Simulation summary

CuAu-type In<sub>0.5</sub>Ga<sub>0.5</sub>P by WC (remark: doubtful: it includes the strain energy of another functional's geometry) -> energy of mixing from InP and GaP in the F-43m structure 24.30 meV/atom